crystal; system; functional; remark; result
HCl adsorbed on fluorinated bixbyite In₂O₃(111) with 10.1 F per nm²; coverage 0.56 per nm², intact; rev-vdW-DF2//r2SCAN+rVV10; "not checked against measurements; one of several forms of this termination; at best metastable, as a reacted form is lower in r2SCAN+rVV10"; adsorption energy, defined as E(adsorbate/surface) − E(surface) − E(free adsorbate) -0.37 eV
WF₆ on the bare (101̄0) surface of wurtzite ZnO; coverage 0.75 per nm², intact; ωB97M-V//r2SCAN+rVV10; "not checked against measurements; a bond of the surface opens"; adsorption energy, defined as E(adsorbate/surface) − E(surface) − E(free adsorbate) -2.26 eV
CH₃CHCH₂ on CH₃C/Rh(111) at a precoverage of 4.0 CH₃C/nm²; 1.01 nm² cell; RPBE//rev-vdW-DF2; the same calculation in rev-vdW-DF2 missed its lab check on clean surfaces; "energy of adsorption (negative = exothermic) 0.21 eV; shift in adsorption energy vs. the clean surface (positive if weaker) 0.50 eV"
TiCl4 adsorbed on fluorinated MgO(111), with 13.1 bridging F per nm²; coverage 1.09 per nm², intact; HSE06-D3//r2SCAN+rVV10; not checked against measurements; adsorption energy, defined as E(adsorbate/surface) − E(surface) − E(free adsorbate) -0.61 eV